Simulation summary

NaHHfF$_6$ [P1]
functional: DFT-HSE06
remark: doubtful
directionally averaged hole effective mass (harmonic mean): 6.801 m_e